Calculated properties

Calculations on the lead hafnium oxide PbHfO4 in P21212 with r2SCAN yield a ρ of 9.67 g/cm³, an E_hull (compound itself excluded from the hull) of 32 meV atom⁻¹ and a cohesive energy of the solid of 5.77 eV per atom.